Na6NpO6 in R-3
functional: DFT (r2SCAN)
heat of formation: -2.21 eV atom⁻¹

MnO5S in C2/c
functional: r2SCAN+U
heat of formation: -1.51 eV atom⁻¹

La3MgAg4 in P4/mmm
functional: DFT (r2SCAN)
heat of formation: -0.21 eV atom⁻¹

V2SmRb3O8 in P-3m1
functional: DFT (r2SCAN)
heat of formation: -2.77 eV atom⁻¹